PBE+U gives Ca$_2$CoVO$_6$ (space group Cm) a ΔE$_f$ of -2.48 eV per atom. LDA predicts that dicalcium ruthenate (space group Cmce) (remark: doubtful) has a ΔE$_f$ of -2.70 eV per atom. PBE gives ordered Cs$_{0.5}$Rb$_{0.5}$I (space group P-3m1) a ΔE$_f$ of -1.63 eV per atom. r2SCAN gives SrAl$_2$PbO$_6$ (space group Imm2) (remark: doubtful: it includes the strain energy of another functional's geometry) a ΔE$_f$ of -2.61 eV per atom. PBEsol predicts that BaSrTiSnO$_6$ (space group I-4) has a ΔE$_f$ of -2.78 eV per atom. LDA gives zinc germanium dinitride (space group P-6m2) (remark: doubtful: it includes the strain energy of another functional's geometry) a ΔE$_f$ of 0.46 eV per atom. PBE predicts that La$_2$FeCu$_6$Cd$_3$ (space group P2/m) has a ΔE$_f$ of -0.10 eV per atom. LDA predicts that ordered ZrS$_{1.5}$Se$_{0.5}$ (space group P3m1) (remark: doubtful: it includes the strain energy of another functional's geometry) has a ΔE$_f$ of -1.60 eV per atom. PBE+D3(BJ) predicts that Mg2GeSiO6 (space group Cc) (remark: doubtful: it includes the strain energy of another functional's geometry) has a ΔE$_f$ of -2.44 eV per atom. MS2 predicts that LiZnF$_3$ (space group Pnma) (remark: doubtful: it includes the strain energy of another functional's geometry) has a ΔE$_f$ of -2.42 eV per atom. PBEsol predicts that Li$_2$CoCuO$_4$ (space group I-4m2) has a ΔE$_f$ of -1.30 eV per atom. PBEsol gives Bi3InSeTe5 (space group Cm) a ΔE$_f$ of -0.25 eV per atom. SevenNet-l3i5 (machine-learned potential) predicts that LiZnB$_2$ (space group P-6m2) has a ΔE$_f$ of 0.07 eV per atom. revPBE gives HfTaO4 (space group P-4m2) a ΔE$_f$ of -2.75 eV per atom. r2SCAN predicts that Y$_2$TaPO$_8$ (space group Cm) (remark: doubtful: it includes the strain energy of another functional's geometry) has a ΔE$_f$ of -3.11 eV per atom. rev-vdW-DF2 predicts that ScSbSeTe$_2$ (space group Cm) has a ΔE$_f$ of -0.73 eV per atom. optB88-vdW gives Hf$_2$W$_2$N$_5$ (space group C2/m) (remark: doubtful: it includes the strain energy of another functional's geometry) a ΔE$_f$ of -1.32 eV per atom. PBEsol gives Pb$_2$SbNbO$_6$ (space group Amm2) a ΔE$_f$ of -1.73 eV per atom. PBE+D3 gives Ca$_4$NSbBr$_2$ (space group I-4m2) a ΔE$_f$ of -1.42 eV per atom. SevenNet-l3i5 (machine-learned potential) predicts that SnZnSeTe (space group P3m1) has a ΔE$_f$ of -0.36 eV per atom. r2SCAN gives germanium(II) sulfide (space group F-43m) (remark: doubtful: it includes the strain energy of another functional's geometry) a ΔE$_f$ of 0.15 eV per atom. When GeS (orthorhombic, Pnma) is measured, the formation enthalpy is -69 kJ/mol, or -0.358 eV/atom. LDA predicts that LiCdPdSn (space group F-43m) has a ΔE$_f$ of -0.50 eV per atom. MACE-MPA-0 (machine-learned potential) gives CoNi2Ru (space group P3m1) a ΔE$_f$ of 0.11 eV per atom. r2SCAN+D3(BJ) predicts that NbMoReWS$_8$ (space group Pmm2) has a ΔE$_f$ of -0.95 eV per atom. revTPSS gives NiCu2Al (space group P2/m) a ΔE$_f$ of -0.24 eV per atom. r2SCAN predicts that TiWRu2 (space group P4/mmm) has a ΔE$_f$ of -0.30 eV per atom. PBE predicts that IrPt2NiSi4 (space group Pm) (remark: doubtful: it includes the strain energy of another functional's geometry) has a ΔE$_f$ of -0.63 eV per atom. SCAN predicts that PtMoSe$_3$Te (space group P3m1) (remark: doubtful: it includes the strain energy of another functional's geometry) has a ΔE$_f$ of -0.30 eV per atom. LDA predicts that ordered W$_{0.75}$Mo$_{0.25}$S$_2$ (space group Imm2) (remark: doubtful: it includes the strain energy of another functional's geometry) has a ΔE$_f$ of -1.03 eV per atom. r2SCAN predicts that AuAg$_2$Sn (space group P-6m2) has a ΔE$_f$ of 0.11 eV per atom. PBE predicts that rutile VO2 (space group P42/mnm) (spins ferromagnetic) has a ΔE$_f$ of -2.36 eV per atom. In the lab, VO2 (tetragonal, P42/mnm) shows a formation enthalpy of -2.46 eV/atom. rVV10 predicts that ZnGe$_2$SnO$_5$ (space group P3m1) has a ΔE$_f$ of -1.26 eV per atom.